Simulation summary

formula, symmetry, method, result
BaAu2ZnAl, "I-4m2, No. 119", r2SCAN meta-GGA, mean net atomic charge of Ba from Bader analysis 1.32 e; mean net atomic charge of Au from Bader analysis -1.56 e; mean net atomic charge of Zn from Bader analysis 0.33 e; mean net atomic charge of Al from Bader analysis 1.48 e
Ca3In12Sn, "P4/mmm, No. 123", r2SCAN meta-GGA, mean net atomic charge of Ca from Bader analysis 1.30 e; mean net atomic charge of In from Bader analysis -0.32 e; mean net atomic charge of Sn from Bader analysis -0.12 e
La5Ir2Ge, "I4/mcm, No. 140", r2SCAN meta-GGA, mean net atomic charge of La from Bader analysis 1.17 e; mean net atomic charge of Ir from Bader analysis -1.98 e; mean net atomic charge of Ge from Bader analysis -1.92 e
Y2MgPt2, P4/mbm, r2SCAN meta-GGA, mean net atomic charge of Y from Bader analysis 1.71 e; mean net atomic charge of Mg from Bader analysis 1.18 e; mean net atomic charge of Pt from Bader analysis -2.30 e
Na3Nd2TmTe6, C2/m, r2SCAN+rVV10, mean net atomic charge of Na from Bader analysis 0.86 e; mean net atomic charge of Nd from Bader analysis 1.77 e; mean net atomic charge of Tm from Bader analysis 1.81 e; mean net atomic charge of Te from Bader analysis -1.32 e
SrLaPt2Ge4, Amm2, r2SCAN meta-GGA, mean net atomic charge of Sr from Bader analysis 1.41 e; mean net atomic charge of La from Bader analysis 1.59 e; mean net atomic charge of Pt from Bader analysis -1.25 e; mean net atomic charge of Ge from Bader analysis -0.13 e
NaCl-type plutonium monotelluride, -, r2SCAN+rVV10, mean net atomic charge of Pu from Bader analysis 1.34 e; mean net atomic charge of Te from Bader analysis -1.34 e
AuIn5Se8, "C2, No. 5", r2SCAN+rVV10, mean net atomic charge of Au from Bader analysis -0.01 e; mean net atomic charge of In from Bader analysis 1.11 e; mean net atomic charge of Se from Bader analysis -0.69 e
K2SrPuF8, I-4m2, r2SCAN+U, mean net atomic charge of K from Bader analysis 0.89 e; mean net atomic charge of Sr from Bader analysis 1.74 e; mean net atomic charge of Pu from Bader analysis 2.79 e; mean net atomic charge of F from Bader analysis -0.79 e
Pd7S4, "P2_12_12, No. 18", r2SCAN meta-GGA, mean net atomic charge of Pd from Bader analysis 0.23 e; mean net atomic charge of S from Bader analysis -0.40 e
La4C7, "P2_1/c, No. 14", r2SCAN meta-GGA, mean net atomic charge of La from Bader analysis 1.77 e; mean net atomic charge of C from Bader analysis -1.01 e
LiSbO2, "P2_1/c, No. 14", r2SCAN+rVV10, mean net atomic charge of Li from Bader analysis 0.90 e; mean net atomic charge of Sb from Bader analysis 1.83 e; mean net atomic charge of O from Bader analysis -1.36 e
β-BaV2(P2O7)2, -, r2SCAN+U, mean net atomic charge of Ba from Bader analysis 1.72 e; mean net atomic charge of V from Bader analysis 2.08 e; mean net atomic charge of P from Bader analysis 3.88 e; mean net atomic charge of O from Bader analysis -1.53 e
SrRh2GeP, "I4mm, No. 107", r2SCAN meta-GGA, mean net atomic charge of Sr from Bader analysis 1.43 e; mean net atomic charge of Rh from Bader analysis -0.40 e; mean net atomic charge of Ge from Bader analysis -0.17 e; mean net atomic charge of P from Bader analysis -0.47 e
Ti6FeCo, Amm2, r2SCAN meta-GGA, mean net atomic charge of Ti from Bader analysis 0.70 e; mean net atomic charge of Fe from Bader analysis -2.11 e; mean net atomic charge of Co from Bader analysis -2.10 e
Zr3CuGa3, "C2/m, No. 12", r2SCAN meta-GGA, mean net atomic charge of Zr from Bader analysis 1.39 e; mean net atomic charge of Cu from Bader analysis -0.77 e; mean net atomic charge of Ga from Bader analysis -1.13 e
Y2MnO2Se2, "P-4m2, No. 115", r2SCAN meta-GGA, mean net atomic charge of Y from Bader analysis 2.16 e; mean net atomic charge of Mn from Bader analysis 1.08 e; mean net atomic charge of O from Bader analysis -1.42 e; mean net atomic charge of Se from Bader analysis -1.28 e
C8H16Ba2O14, P-1, r2SCAN+rVV10, mean net atomic charge of Ba from Bader analysis 1.71 e; mean net atomic charge of H from Bader analysis 0.49 e; mean net atomic charge of C from Bader analysis 0.85 e; mean net atomic charge of O from Bader analysis -1.29 e
(NH4)2InF5, "C2/c, No. 15", r2SCAN+rVV10, mean net atomic charge of N from Bader analysis -1.21 e; mean net atomic charge of H from Bader analysis 0.52 e; mean net atomic charge of In from Bader analysis 2.19 e; mean net atomic charge of F from Bader analysis -0.78 e
TaNbWMo3, "P2_1/m, No. 11", r2SCAN meta-GGA, mean net atomic charge of Ta from Bader analysis 0.44 e; mean net atomic charge of Nb from Bader analysis 0.40 e; mean net atomic charge of W from Bader analysis -0.27 e; mean net atomic charge of Mo from Bader analysis -0.19 e
TcCl2F2, "Immm, No. 71", r2SCAN+rVV10, mean net atomic charge of Tc from Bader analysis 1.91 e; mean net atomic charge of Cl from Bader analysis -0.34 e; mean net atomic charge of F from Bader analysis -0.62 e
Hf2NiIr, "P2_1/m, No. 11", r2SCAN meta-GGA, mean net atomic charge of Hf from Bader analysis 1.63 e; mean net atomic charge of Ni from Bader analysis -1.11 e; mean net atomic charge of Ir from Bader analysis -2.16 e
Ba2SrCu2HgO6, P4/mmm, r2SCAN+U, mean net atomic charge of Ba from Bader analysis 1.55 e; mean net atomic charge of Sr from Bader analysis 1.58 e; mean net atomic charge of Cu from Bader analysis 1.05 e; mean net atomic charge of Hg from Bader analysis 0.67 e; mean net atomic charge of O from Bader analysis -1.24 e
C22H20Br2N4O6S2, P-1, r2SCAN+rVV10, mean net atomic charge of C from Bader analysis 0.05 e; mean net atomic charge of H from Bader analysis 0.19 e; mean net atomic charge of O from Bader analysis -1.15 e; mean net atomic charge of N from Bader analysis -1.12 e; mean net atomic charge of S from Bader analysis 3.27 e; mean net atomic charge of Br from Bader analysis -0.04 e